DFT results

According to PET-OMat-S (machine-learned potential), NbSc₂Sb in P4/mmm has a heat of formation of -0.3 eV atom⁻¹.
According to PBEsol, Y₂Ba₂O₅ in C2/m has a median energy of optical transitions of 8.211 eV.
At the HSE06+D3 level, C₅FeO₅ in C2/c (at 1.5 GPa) shows a distance from iron to the furthest atom in its first coordination sphere of 1.793 Å and a volume change of -10.72 %.
At the v2-sregTM level, CdN₃ in P2₁/c shows a calculated minimum vertical band gap of 1.418 eV.
At the PET-OMat-S (machine-learned potential) level, LaScRh2Te2 in P-4m2 shows a lowest q = 0 optical phonon frequency ν_opt (minus sign if imaginary) of 70.92 cm^-1.
According to LDA, Sn₃NiRu₂ in Cmmm has an atomic volume of 18 Å³/atom.
According to WC, Co₅Cr₂Ta in Cmmm (remark: doubtful: it includes the strain energy of another functional's geometry) has a heat of formation of 0.0 eV atom⁻¹.
According to PET-OMat-S (machine-learned potential), NiTi₆S₂ in P-62m has a heat of formation of -0.8 eV atom⁻¹.
At the PBEsol level, KP₃O₈ in C2/m shows a n at 193 nm of 1.964, an imaginary part of the refractive index at 193 nm of 0.132 and a zero-frequency electronic refractive index (directional average) of 1.631.
At the LDA level, RuAgF6 in P-31c (at 10 GPa) shows a magnetic moment per atom of 0.4 μB/atom.
According to r2SCAN, alpha-AgGaO₂ in R-3m has a calculated band gap of 1.1 eV. When it is measured, the band gap is 2.4 eV (α).
At the PBEsol level, NbPd in P2/m shows a calculated band gap of 0.0 eV.